Computed values

CuBe2GaTe4 in I-4, #82 was studied in r2SCAN, where its energy of formation equals -0.4 eV per atom.